Calculated properties

1. V8O [C2/m], temperature: 300, grain: 20: r2SCAN+rVV10 (remark: without scattering by electrons; metallic, and in good metals electrons carry most of the heat; the lattice part leaves out scattering by electrons, so may be too high) κL along the highest-κ direction at 300 K (r2SCAN, BTE) 50.28 W m⁻¹ K⁻¹, κL (avg., isotopically pure, 300 K, r2SCAN-BTE) 45.60 W m⁻¹ K⁻¹, BTE-calculated LTC along the a axis at 300 K using r2SCAN 49.86 W m⁻¹ K⁻¹, lattice thermal conductivity along the b axis at 300 K (BTE, r2SCAN) 40.87 W m⁻¹ K⁻¹, κL,c(300 K) from DFT (r2SCAN) + phonon BTE 46.78 W m⁻¹ K⁻¹
2. Dy9Al5S21 [R3]: r²SCAN formation energy from the elements -2.00 eV atom⁻¹
3. BaAgSeF [P4/nmm]: rev-vdW-DF2 formation energy from the elements -2.13 eV atom⁻¹
4. CuCaSb(0001) slab [No. 194]: r²SCAN E_vac − EF 1.39 eV
5. bilayer ruthenate Ru2Ca3O7: r2SCAN, from the optical spectrum ωp,intra 1.43 eV
6. double perovskite CaSr2TeO6: r2SCANh, of the electrons alone, at long wavelengths optical anisotropy Δn 0.009, refraction index 1.821
7. GaInAg2O4 [No. 164]: r2SCANh computed band gap 1.63 eV
8. CuMgS2O8 [No. 14]: r2SCAN+U net magnetic moment μ 0.00 μB per atom
9. ZrSbO4 [No. 2]: r²SCAN formation energy from the elements -2.55 eV atom⁻¹
10. Ni2LaSi [No. 63]: r²SCAN shear modulus of elasticity 36 GPa, Young's modulus 97 GPa
11. PtRhTe3 [R-3m]: r2SCAN+D4 bulk modulus B0 60 GPa
12. Ir5Mn [No. 10]: r²SCAN imaginary part of the interband dielectric function averaged over 800–2500 nm 92.2, volume-normalized absorption cross-section of a small spherical particle in water, averaged over λ = 700–1350 nm 2.1 μm² per μm³, volume-normalized absorption cross-section of a small spherical particle in water, averaged over λ = 400–700 nm 7.9 μm² per μm³